{"formula": "rhombohedral LiMgF3", "sg": "R3c", "xc": "r2SCAN", "quadrupole coupling size (Mg) [MHz]": 0.559, "highest NQR line (Mg) [MHz]": 0.168, "field gradient Vzz (F) [×10²¹ V/m²]": 3.25, "field gradient's asymmetry (F)": 0.69}
{"formula": "orthorhombic YPoI", "sg": "Pmmn", "xc": "r2SCAN+rVV10", "quadrupole coupling size (I) [MHz]": 266, "highest NQR line (I) [MHz]": 79.3}
{"formula": "trigonal SrGeRuO6", "sg": "P-31c", "xc": "r2SCAN", "quadrupole coupling size (Ge) [MHz]": 31.1, "highest NQR line (Ge) [MHz]": 4.84, "field gradient Vzz (Ru) [×10²¹ V/m²]": -11.6, "field gradient's asymmetry (Ru)": 0.13, "quadrupole coupling size (Ru) [MHz]": 129, "highest NQR line (Ru) [MHz]": 38.5}
{"formula": "orthorhombic Sc2MgN", "sg": "Cmcm", "xc": "r2SCAN", "quadrupole coupling size (N) [MHz]": 0.432, "highest NQR line (N) [MHz]": 0.401}
{"formula": "KLiSeO3·2H2O", "sg": "P1", "xc": "r2SCAN", "quadrupole coupling size (Li) [MHz]": 0.079, "highest NQR line (Li) [MHz]": 0.042, "field gradient Vzz (Se) [×10²¹ V/m²]": -34.4, "field gradient's asymmetry (Se)": 0.03}
{"formula": "monoclinic NaCrZr2F11", "sg": "C2/m", "xc": "r2SCAN+U", "quadrupole coupling size (Cr) [MHz]": 41.9, "highest NQR line (Cr) [MHz]": 20.9, "field gradient Vzz (Zr) [×10²¹ V/m²]": 7.29, "field gradient's asymmetry (Zr)": 0.07, "quadrupole coupling size (Zr) [MHz]": 31.0, "highest NQR line (Zr) [MHz]": 9.30}
{"formula": "trigonal BaTiP2S8", "sg": "P-3", "xc": "r2SCAN", "quadrupole coupling size (Ti) [MHz]": 1.55, "highest NQR line (Ti) [MHz]": 0.332, "field gradient Vzz (P) [×10²¹ V/m²]": -2.55, "field gradient's asymmetry (P)": 0.00}
{"formula": "NbMoMn4", "sg": "F-43m", "xc": "r2SCAN", "quadrupole coupling size (Mo) [MHz]": 1.52, "highest NQR line (Mo) [MHz]": 0.452, "field gradient Vzz (Mn) [×10²¹ V/m²]": 1.10, "field gradient's asymmetry (Mn)": 0.37, "quadrupole coupling size (Mn) [MHz]": 8.76, "highest NQR line (Mn) [MHz]": 2.56}
{"formula": "tetragonal Na4HgI4", "sg": "I4/m", "xc": "r2SCAN+rVV10", "quadrupole coupling size (I) [MHz]": 44.1, "highest NQR line (I) [MHz]": 13.2}
{"formula": "trigonal Cs2GdScSe4", "sg": "P-3m1", "xc": "r2SCAN+rVV10", "quadrupole coupling size (Gd) [MHz]": 32.0, "highest NQR line (Gd) [MHz]": 16.0, "field gradient Vzz (Sc) [×10²¹ V/m²]": 0.91, "field gradient's asymmetry (Sc)": 0.00, "quadrupole coupling size (Sc) [MHz]": 4.86, "highest NQR line (Sc) [MHz]": 1.04}
{"formula": "monoclinic SrCl2·2H2O", "sg": "C2/c", "xc": "r2SCAN+rVV10", "quadrupole coupling size (O) [MHz]": 7.90, "highest NQR line (O) [MHz]": 2.14, "field gradient Vzz (Cl) [×10²¹ V/m²]": 0.93, "field gradient's asymmetry (Cl)": 0.60, "quadrupole coupling size (Cl) [MHz]": 1.84, "highest NQR line (Cl) [MHz]": 0.973}
{"formula": "tetragonal NaLiCoBr4", "sg": "I-4", "xc": "r2SCAN+U+rVV10", "quadrupole coupling size (Li) [MHz]": 0.055, "highest NQR line (Li) [MHz]": 0.027, "field gradient Vzz (Co) [×10²¹ V/m²]": 6.06, "field gradient's asymmetry (Co)": 0.00, "quadrupole coupling size (Co) [MHz]": 61.6, "highest NQR line (Co) [MHz]": 13.2}
{"formula": "SrAu8Zn4", "sg": "I4/mmm", "xc": "r2SCAN", "quadrupole coupling size (Zn) [MHz]": 9.55, "highest NQR line (Zn) [MHz]": 2.68}
{"formula": "CaPdAs", "sg": "I41md", "xc": "r2SCAN", "quadrupole coupling size (As) [MHz]": 20.9, "highest NQR line (As) [MHz]": 11.3}
{"formula": "tetragonal Ca2ScAu2", "sg": "P4/mbm", "xc": "r2SCAN", "quadrupole coupling size (Sc) [MHz]": 13.8, "highest NQR line (Sc) [MHz]": 2.96}
{"formula": "Pd4CuAu4", "sg": "I4/mmm", "xc": "r2SCAN", "quadrupole coupling size (Cu) [MHz]": 4.19, "highest NQR line (Cu) [MHz]": 2.10}